Computed values

crystal & system & theory & mixing energy relative to isostructural WMoO$_4$ and WMoS$_4$ sheets [meV per atom] \\
\hline
WMoS$_3$O & 2D form & PBEsol+U & 47.83 \\